Hf<sub>4</sub>NbZn<sub>3</sub> [P4/mmm, No. 123]; r2SCAN meta-GGA; electronic density of states at the Fermi level N(E<sub>F</sub>) 0.81 per eV per atom
Sc2RuGe2 [P4/mbm], 99Ru Mössbauer spectrum; r2SCAN meta-GGA; isomer shift at Ru nuclei with respect to a metallic Ru absorber -0.44 mm/s; e²qQ for Ru 0.34 mm/s; V<sub>zz</sub> at the Ru nucleus 4.45 ×10²¹ V/m²; EFG asymmetry parameter η at the Ru site 0.00
YCrTiO<sub>5</sub> [Pbam, No. 55]; r²SCAN+U; energy above hull (E<sub>hull</sub>) 0.0 meV per atom; ρ 4.91 g cm⁻³
RbAcCuO3 [C2/m]; r²SCAN shifted to the HSE06 gap; principal refractive index at 589 nm (axis inclined 3° to c) 1.86; refractive index at 589 nm nearly normal to the bc plane 2.02; refractive index along the b axis at 589 nm 2.84
Y<sub>3</sub>Zn<sub>2</sub>Ga [P4/mmm, No. 123]; r2SCAN meta-GGA; orbital-resolved DOS at E<sub>F</sub> for Y 4d (eV⁻¹ per Y atom) 1.19; orbital-resolved DOS at E<sub>F</sub> for Zn 3d (eV⁻¹ per Zn atom) 0.022; orbital-resolved DOS at E<sub>F</sub> for Ga 4s (eV⁻¹ per Ga atom) 0.040; orbital-resolved DOS at E<sub>F</sub> for Ga 4p (eV⁻¹ per Ga atom) 0.33
tetragonal CuBa2SbO6 [I4/mmm]; r2SCAN meta-GGA; bare plasma frequency ω<sub>pl</sub> 0.33 eV; root-mean-square Fermi velocity 1.09 ×10⁵ m/s; bulk resistivity × electron mean free path 521 ×10⁻¹⁶ Ω m²; minimum plasma energy ħω_p 0.32 eV; largest principal plasma frequency 0.34 eV; product of bulk resistivity and mean free path (ρ<sub>0λ</sub>) along the optimal axis 490 ×10⁻¹⁶ Ω m²
NbV2Rh [P42/mmc]; r2SCAN meta-GGA; ε<sub>2</sub>^inter(0.5 eV) 110; ε<sub>2</sub>^inter(0.75 eV) 88; ε<sub>2</sub>^inter(1 eV) 60; ε<sub>2</sub>^inter(1.25 eV) 59; ε<sub>2</sub>^inter(1.5 eV) 58; ε<sub>2</sub>^inter(2 eV) 42
BiCdVO<sub>5</sub> [Pna2<sub>1</sub>, No. 33]; r²SCAN shifted to the HSE06 gap; photon energy at which the direct absorption coefficient reaches 1 μm⁻¹ 3.99 eV; computed absorption threshold measured from the band-gap energy 0.06 eV; photon energy at which the direct absorption coefficient reaches 10 μm⁻¹ 4.40 eV; direct contribution to the absorption coefficient at 589 nm 0.00 per μm; ideal solar cell efficiency for a 0.5 μm thick absorber with direct absorption only 0.0 %
Pd<sub>4</sub>ZnAl<sub>3</sub> [R-3m, No. 166]; r2SCAN meta-GGA; bare plasma frequency ω<sub>pl</sub> 7.58 eV; root-mean-square Fermi velocity 9.89 ×10⁵ m/s; bulk resistivity × electron mean free path 8.86 ×10⁻¹⁶ Ω m²; minimum plasma energy ħω_p 7.04 eV; largest principal plasma frequency 7.83 eV; product of bulk resistivity and mean free path (ρ<sub>0λ</sub>) along the optimal axis 8.37 ×10⁻¹⁶ Ω m²
Ca<sub>2</sub>SiO<sub>4</sub> (calcium orthosilicate) [C2, No. 5]; r2SCAN meta-GGA; average Ca Bader charge 1.61 e; average Si Bader charge 3.30 e; average O Bader charge -1.63 e
Zr<sub>6</sub>RhPt [R-3, No. 148]; r2SCAN meta-GGA; average Zr Bader charge 0.82 e; average Rh Bader charge -2.28 e; average Pt Bader charge -2.61 e
Mg2ZnInGa [P21/m]; r2SCAN meta-GGA (remark: metallic, and in good metals electrons carry most of the heat); ratio of bulk modulus to shear modulus 2.51; longitudinal wave speed c<sub>L</sub> 4.06 km/s; shear sound velocity 2.07 km/s; Debye velocity 2.32 km/s; Debye temperature 252 K; κ<sub>min</sub> 0.61 W m-1 K-1